DFT results

PBEsol predicts that La3Pd4Zn4 [Immm] has an average volume per atom of 20 Å³ per atom.

r2SCAN+rVV10 predicts that PdPtSe2O6 [P-1] (-2% uniaxial strain along [001]) has an average volume per atom of 15 Å³ per atom.

rev-vdW-DF2 gives AgInS [Ima2] (remark: doubtful: it relaxed to a cell whose proportions differ from the given one's by over 8%) an average volume per atom of 26 Å³ per atom.

r2SCAN predicts that Pb3ZrTi2O9 [Pm] has an average volume per atom of 13 Å³ per atom.

HISS gives Mn2Ir2Co2GaSi [P-4m2] (-0.75% biaxial strain in the (001) plane) an average volume per atom of 13 Å³ per atom.

LDA gives Hf6CoGa2 [P-62m] (at 8 GPa) an average volume per atom of 17 Å³ per atom.

LDA predicts that NbCo4Pt [F-43m] has an average volume per atom of 12 Å³ per atom.

PBEsol gives Co3Ni [P63/mmc] (at 8 GPa) an average volume per atom of 10 Å³ per atom.

r2SCAN predicts that Rb4ZnCdGeSn [Cm] has an average volume per atom of 38 Å³ per atom.

PBEsol predicts that CaLaIr4As4 [P4/mmm] (+3% biaxial strain in the (001) plane) has an average volume per atom of 19 Å³ per atom.

PBEsol gives Ca6Al2O [Fm-3m] an average volume per atom of 26 Å³ per atom.

PBEsol predicts that MoCo2 [I41/amd] has an average volume per atom of 12 Å³ per atom.

r2SCAN predicts that Ti4C3O [R-3m] has an average volume per atom of 10 Å³ per atom.

HSE06 predicts that Li2MgCdAs2 [P-4m2] has an average volume per atom of 20 Å³ per atom.

EAM (force field) predicts that C40 WAl2 (at 6 GPa) has an average volume per atom of 16 Å³ per atom.

PBEsol predicts that Ge4RuP4 [P1] (-2.25% uniaxial strain along [100]) has an average volume per atom of 18 Å³ per atom.

PBEsol predicts that FePd5 [Cmmm] has an average volume per atom of 14 Å³ per atom.

r2SCAN gives Na2LiWO3Cl3 [R3] an average volume per atom of 17 Å³ per atom.

r2SCAN predicts that Pd6Au5Ag [P2/m] has an average volume per atom of 16 Å³ per atom.

r2SCAN gives Pb3Mg2S5 [C2/m] an average volume per atom of 23 Å³ per atom.

PET-MAD-S 1.6+D3(BJ) (machine-learned potential) gives Sc2GaF9 [P-3m1] an average volume per atom of 15 Å³ per atom.

LDA gives MgZnSe2 [P3m1] an average volume per atom of 23 Å³ per atom.

r2SCAN gives Sc5SeP4 [R-3m] an average volume per atom of 19 Å³ per atom.

PBEsol gives Hf4GaS8 [F-43m] an average volume per atom of 21 Å³ per atom.